Calculated properties

AcNaN2H2 in No. 8 by r²SCAN -> density 5.73 g/cm³, energy above competing phases -43 meV/atom, cohesive energy 3.89 eV/atom
GeSiTe2Se2 in C2 by r2SCAN+rVV10 -> density 4.68 g/cm³, energy above competing phases 58 meV/atom, cohesive energy 3.42 eV/atom
BaTaO2N (barium tantalum oxynitride) in No. 36 by r2SCAN+rVV10 -> density 8.43 g/cm³, cohesive energy 6.87 eV/atom
GdAg8In7Te12Se4 in P1 by r2SCAN+rVV10 -> density 5.91 g/cm³, energy above competing phases 62 meV/atom, cohesive energy 3.21 eV/atom
Cs2WO4 in Pnma by r2SCAN+rVV10 -> density 5.38 g/cm³, cohesive energy 5.43 eV/atom
lithium strontium oxide Li2SrO2 in No. 62 by r²SCAN -> density 4.02 g/cm³, energy above competing phases 84 meV/atom, cohesive energy 4.42 eV/atom
ordered Ba0.5Sr0.5Zr4Tc3Bi in No. 51 by r²SCAN -> density 7.84 g/cm³, energy above competing phases 4 meV/atom, cohesive energy 5.62 eV/atom, states at Fermi level 0.60 per eV per atom
sodium molybdenum selenide NaMo3Se3 in No. 62 by r2SCAN+rVV10 -> density 5.95 g/cm³, energy above competing phases 21 meV/atom, cohesive energy 4.61 eV/atom
Cs2SiCl4 in No. 62 by r2SCAN+rVV10 -> density 3.09 g/cm³, cohesive energy 3.42 eV/atom
gold aluminum oxide Au4AlO2 in No. 166 by r²SCAN -> density 14.51 g/cm³, energy above competing phases 35 meV/atom, cohesive energy 4.44 eV/atom, states at Fermi level 0.14 per eV per atom
Ge (germanium) in No. 96 by r²SCAN -> density 5.77 g/cm³, energy above competing phases 177 meV/atom, cohesive energy 3.70 eV/atom [measured: density 5880 kg/m³ (γ, tP12, metastable, decompressed from high pressure); Ge (diamond, Fd-3m): cohesive energy 3.9 eV per atom]
RbMoO5PCl in No. 129 by r2SCAN+U -> density 3.43 g/cm³, energy above competing phases -14 meV/atom
CdCN2 (cadmium cyanamide) in No. 122 by r²SCAN -> density 3.79 g/cm³, energy above competing phases 59 meV/atom, cohesive energy 4.53 eV/atom
GaInHgSe2S2 in No. 5 by r²SCAN -> density 5.56 g/cm³, energy above competing phases 18 meV/atom, cohesive energy 3.00 eV/atom
SmRu2Si2 in P4/nmm by r²SCAN -> density 8.03 g/cm³, energy above competing phases 147 meV/atom, states at Fermi level 0.56 per eV per atom
zirconium platinum silicide ZrPtSi in No. 216 by r²SCAN -> density 9.18 g/cm³, energy above competing phases 92 meV/atom, cohesive energy 6.48 eV/atom
Na-Pt-Ga compound NaPtGa2 in No. 63 by r2SCAN+rVV10 -> density 8.39 g/cm³, energy above competing phases 14 meV/atom, cohesive energy 3.82 eV/atom, states at Fermi level 0.45 per eV per atom
Mo3Se2S20 in No. 1 by r2SCAN+rVV10 -> density 2.89 g/cm³, energy above competing phases 31 meV/atom, cohesive energy 3.72 eV/atom
Hf3VC4 in C2/m by r²SCAN -> density 11.36 g/cm³, energy above competing phases 108 meV/atom, cohesive energy 7.63 eV/atom, states at Fermi level 0.25 per eV per atom
Ta-Ga-Al compound TaGaAl2 in No. 139 by r²SCAN -> density 8.09 g/cm³, energy above competing phases -18 meV/atom, cohesive energy 4.84 eV/atom, states at Fermi level 0.13 per eV per atom
Ta-Ni-Pd-Al compound TaNi13Pd2Al4 in No. 83 by r²SCAN -> density 9.01 g/cm³, energy above competing phases 28 meV/atom, cohesive energy 4.98 eV/atom, states at Fermi level 0.63 per eV per atom
nickel platinum telluride Ni7Pt4Te in No. 139 by r²SCAN -> density 12.71 g/cm³, energy above competing phases 32 meV/atom, cohesive energy 4.91 eV/atom, states at Fermi level 0.87 per eV per atom
silver chromium fluoride Ag3CrF6 in No. 14 by r²SCAN -> density 5.92 g/cm³, energy above competing phases -5 meV/atom, cohesive energy 3.71 eV/atom
ZrZn2Rb2SeS4 in No. 63 by r²SCAN -> density 3.86 g/cm³, energy above competing phases 28 meV/atom, cohesive energy 3.84 eV/atom